According to a photodiode's simulation (drift-diffusion, with HSE06's gap and AMSET on r2SCAN's bands), tetragonal Cu2S has a photodiode 3 dB bandwidth of 40.67 GHz, an efficiency-bandwidth product of 39.82 GHz and a saturation photocurrent per unit area of 7068.2 A/cm².

At the DFT-HSE06 level, Sr3Sc2O6 [I4/mmm, #139] shows a calculated min. direct gap of 4.04 eV.

At the DFT-HSE06 level, Al2SiS [I-42d, #122] shows a total magnetic moment per atom of 0.0 Bohr magnetons per atom.

At the r2SCAN+rVV10, for the best-conducting or the mean polarisation level, Ge2SbTe4 [C2/m] (remark: above a zero of ε1 at 0.62 eV that is too damped to count) shows a first plasmon energy Ep (best-conducting or mean polarisation) of 16.40 eV.

At the r2SCAN+U level, CuPO4 [C2/c, #15] shows a crystallographic density Dx of 3.54 g/cm^3 and an E_hull (compound itself excluded from the hull) of 132 meV atom⁻¹.

According to DFT-r2SCAN, InAl2N3 [P6_3mc, #186] (temperature: 300) has a largest principal value of the r2SCAN BTE lattice thermal conductivity tensor at room temperature of 114.94 W/m·K, an average lattice thermal conductivity κL at room temperature without isotope scattering (Boltzmann transport equation, r2SCAN) of 93.96 W/m·K, a relative weight of four-phonon processes in the scattering of heat-conducting phonons at room temperature (r2SCAN Boltzmann transport) of 5.0 %, a Λ50 at room temperature (phonon BTE, r2SCAN) of 202.5 nm, an aa component of the lattice thermal conductivity tensor at room temperature (BTE with r2SCAN force constants) of 114.94 W/m·K and a κL along b at room temperature (r2SCAN, phonon BTE) of 114.94 W/m·K.

According to DFT-PBEsol, LuCo3Be2 [P6/mmm] (wavelength: 633, thickness: 10) has a CIELAB a* − b* of -10.1.

According to DFT-r2SCAN, ilmenite-type CdGeO3 has a bulk modulus B of 176 GPa.

At the an optimally tuned hybrid with spin-orbit coupling level, α-GaF3 shows a calculated bandgap of 10.9 eV. When it is measured, the band gap is 9.6 eV (rhombohedral).

According to DFT-r2SCAN, the Ga2SiO5 (001) surface [I4_1/amd, #141] has a valence band maximum below the vacuum level of 7.7 eV.

At the r2SCAN+U+rVV10 level, Fe9Ti7O24 [P1, #1] shows a crystallographic density Dx of 4.85 g/cm^3 and an E_hull (compound itself excluded from the hull) of 9 meV atom⁻¹.

At the rev-vdW-DF2 level, La2C [P4/mmm, #123] (NSP calculation) shows a crystallographic density Dx of 6.24 g/cm^3 and a density of states at the Fermi level of 0.871 per eV per atom.